HSE06+BSE run on SiCl₃ in R-3 finished: binding energy of the first direct exciton = 2.072 eV, E_opt (first bright exciton) = 4.446 eV, index of refraction at 589 nm (excitons included) = 1.754
PBEsol run on RbFeGaF₆ (rubidium iron gallium fluoride) in P312 finished: formation energy = -2.5 eV per atom
PBEsol run on Ti2CrCoPt2Al2 in Pmmm, +0.75% uniaxial strain along [100] finished: calculated energy band gap = 0.0 eV
r2SCAN-L run on ordered In₁.₅Al₀.₅NAs in Pmm2 finished: calculated energy band gap = 0.0 eV
PBEsol run on ordered Ba₃Si₀.₅Ge₀.₅O in I-42m, uniaxial strain ε = +1.5% along [110] finished: elastic strain energy = 1.077 meV atom⁻¹, uniaxial stress (tension positive) = 0.842 GPa
PET-OMat-S (machine-learned potential) run on Zr-Ir-Co compound ZrIrCo in Imma, biaxially strained by -1% in the (010) plane finished: elastic strain energy = 3.555 meV atom⁻¹, avg. in-plane stress (+ = tension) = -3.802 GPa
SCAN+rVV10 run on InAlO₃ (indium aluminum oxide) in R3c, biaxially strained by -0.5% in the (0001) plane finished: calculated energy band gap = 3.1 eV
r2SCAN+D3(BJ) run on H₂CdF₄ in C2/m (remark: doubtful) finished: calculated smallest valence-to-conduction band gap at the same k-point = 5.239 eV
MACE-MPA-0 (machine-learned potential) run on BeCu4S5 in R3m, -0.5% biaxial strain in the (11-20) plane finished: elastic strain energy = 0.336 meV atom⁻¹, avg. in-plane stress (+ = tension) = -0.625 GPa
PBEsol+DMFT run on Ni-Cu-In compound NiCu₄In₃ in P3m1 finished: calculated energy band gap = 0.0 eV
HSE06 run on BaSrLaTaO₆ in Cm, uniaxial strain ε = -1.5% along [001] finished: cell volume per atom = 16 Å3/atom
PBEsol run on orthorhombic CsPbBr₃, uniaxial strain ε = +1% along [001] finished: elastic strain energy = 0.187 meV atom⁻¹, uniaxial stress (tension positive) = 0.169 GPa